crystal	symmetry	theory	strain at the best match to sapphire(0001) that keeps its symmetry [%]	smallest cell that fits sapphire(0001) within 2% [Å²]	strain at the best simple match to Si(001) that keeps its symmetry [%]	strain at the best simple match to sapphire(0001) [%]
Na2FeAlO4	P41, tetragonal	r2SCAN+U	0.10	59	0.1	0.10
LiFeSi2O6	P43, tetragonal	r2SCAN+U	0.20	59	0.2	0.20